Calculated properties

* Mg6B2N (P-6m2): GGA-PBEsol ΔEf -0.20 eV atom⁻¹
* Sr2CaGa8 (Immm), (101) surface: r²SCAN surface energy 0.83 J m-2
* TaWN (P4/nmm): r2SCAN, with independent particles film k at 193 nm 2.62, Re(ñ) of the film at 193 nm 2.45, film thickness required to reach an optical density of 3 at 193 nm 39 nm
* ordered Mg0.2Zn0.8O (P3m1, No. 156): r2SCAN's bands fitted to HSE06's (with spin-orbit coupling) Eg of the adopted band structure in HSE06 with spin-orbit interaction 2.72 eV
* BaThTe3 (Pnma), temperature: 300: Boltzmann equation in PET-MAD, on a structure that the potential relaxed and DFT didn't MLIP-BTE fraction of phonon thermal conductivity arising from intermode tunneling at 300 K 20.00 %, Γ_4ph/Γ_total of heat-carrying modes (300 K, BTE, ML potential) 15.0 %, phonon MFP at 50% of cumulative κL at 300 K from the Boltzmann transport equation with an MLIP 5.0 nm, a-axis lattice thermal conductivity at 300 K (BTE, machine-learned potential) 0.84 W/(m K), MLIP-BTE κl ∥ b at 300 K 0.98 W/(m K), lattice thermal conductivity along [001] at 300 K obtained by solving the BTE with MLIP force constants 0.81 W/(m K)
* Ti4ZnB6 (Cmmm): linear response in PBEsol λep 0.19
* K2ZnAlAs2Cl (I-4m2): r2SCANh total magnetic moment per atom 0.00 μB per atom
* CsAgSe (P4/nmm): r2SCAN+rVV10 total magnetic moment per atom 0.00 μB per atom
* Ca10Sc2N7 (P-3m1): r²SCAN atomic volume 20.6 Å3/atom
* trifluorosulfonium tetrafluoroborate (P23, No. 195), element: S: the Bethe-Salpeter equation for an X-ray absorption spectrum (on r2SCAN's bands) X-ray absorption cross section at the first maximum of the sulfur K edge from the Bethe–Salpeter equation 1.46 Mb
* silver metavanadate (R3c, No. 161), (11-20) surface plane: r2SCAN+rVV10 surface energy 0.90 J m-2
* InMnNaF6 (P4_2nm, No. 102): Boltzmann equation in r2SCAN+U wave-like tunneling fraction of the lattice thermal conductivity at 300 K from the Boltzmann transport equation with r2SCAN+U 15.74 %, average phonon linewidth-to-frequency ratio at 300 K from the Boltzmann transport equation with r2SCAN+U 3.96 %
* AgTlGeTe3 (Cc, No. 9): HSE calculated Eg 1.03 eV
* TiHgCu2Se4 (P-42m, No. 111): r²SCAN total magnetic moment per atom 0.00 μB per atom
* MgAgF5 (Imma, No. 74): HSE calculated Eg^dir 3.49 eV
* Te2Se (P21/c), temperature: 300, bands: hse06, carriers: holes, doping: 19: strained cells' stresses (r2SCAN) longitudinal elastic constant supplied to AMSET 24 GPa
* CdIn2SnP4 (I-4), (102) surface: r2SCAN+rVV10 surface energy 0.84 J m-2
* Al8BeZn3O16 (P-4m2, No. 115): r²SCAN ΔEf -2.97 eV atom⁻¹
* (NH4)2Pb2BiTe3F3 (R3m): HSE06 with spin-orbit coupling Eg (HSE06+SOC) 0.43 eV, spin splitting at the top of the valence band with the HSE06 hybrid functional 125 meV, HSE06 spin-splitting energy ΔE at the CBM 449 meV, linear spin-splitting coefficient at the conduction band minimum (HSE06) 3.51 eV Å, Rashba contribution to the spin texture at the conduction band edge (HSE06) 100 %, proportion of conduction band edge spin polarization along one axis, HSE06 hybrid functional 50 %
* ordered Mg0.75Zn2.25As2 (I2_12_12_1, No. 24): HSE calculated Eg^dir 1.31 eV
* SnZrO4 (Cmmm, No. 65), temperature: 300: r²SCAN largest eigenvalue of κ_lat (r2SCAN, phonon BTE, T = 300 K) 39.34 W/(m K), direction-averaged phonon thermal conductivity of the isotopically pure crystal at 300 K from the Boltzmann transport equation with r2SCAN 30.32 W/(m K), relative weight of four-phonon processes in the scattering of heat-conducting phonons at 300 K (r2SCAN Boltzmann transport) 4.0 %, phonon MFP at 50% of cumulative κL at 300 K from the Boltzmann transport equation with r2SCAN 63.7 nm, κL along a at 300 K (BTE, r2SCAN) 25.37 W/(m K), lattice thermal conductivity along the b axis at 300 K (BTE, r2SCAN) 23.69 W/(m K)
* Hf11C8Cl6 (P3m1, No. 156): r²SCAN total magnetic moment per atom 0.00 μB per atom
* Hf2YCaN4 (P2/m, No. 10): r²SCAN ΔEf -1.93 eV atom⁻¹
* La4Ba3O9 (R3, No. 146): r²SCAN modulus of rigidity (G) 31 GPa, Young's modulus E 84 GPa